Simulation summary

Pt6Pb2P in I4/mmm; r²SCAN; magnetic moment 0.00 μ_B/atom
SmPt₃Si in P4mm, No. 99; r²SCAN (remark: 4f moments left out); magnetic moment 0.00 μ_B/atom
BaRuGe₃ in I4mm, No. 107; r²SCAN; magnetic moment 0.00 μ_B/atom
Ti₃Hg₂C₂ in R3̄m, No. 166; r²SCAN; magnetic moment 0.00 μ_B/atom
ScPd₂Ga in Fm3̄m, No. 225; GGA-PBE; magnetic moment 0.00 μ_B/atom
Ba₂PtH₆ in I4/mmm, No. 139; r²SCAN; magnetic moment 0.00 μ_B/atom
TiPt₃ in Pmmn, No. 59; GGA-PBE; magnetic moment 0.00 μ_B/atom
YAlO₃ in R3̄c, No. 167; BEEF-vdW; magnetic moment 0.00 μ_B/atom